Simulation summary

gamma-manganous sulfide; r2SCAN (remark: without scattering by spins); lattice thermal conductivity along a at 300 K by the Boltzmann equation in r2SCAN 16.51 W/(m K); lattice thermal conductivity along b at 300 K by the Boltzmann equation in r2SCAN 16.51 W/(m K); lattice thermal conductivity along c at 300 K by the Boltzmann equation in r2SCAN 17.28 W/(m K); mean lattice thermal conductivity with one isotope of each element at 300 K by the Boltzmann equation in r2SCAN 16.82 W/(m K); lattice thermal conductivity in its best direction at 300 K by the Boltzmann equation in r2SCAN 17.28 W/(m K)
Ga<sub>2</sub>OF<sub>4</sub> (No. 14); HSE06; calculated least direct gap 5.04 eV
Tl2SiS4 (P-1); r²SCAN+rVV10; calculated band gap 2.21 eV
AuIn3Te5 (C222); HSE06; calculated band gap 0.62 eV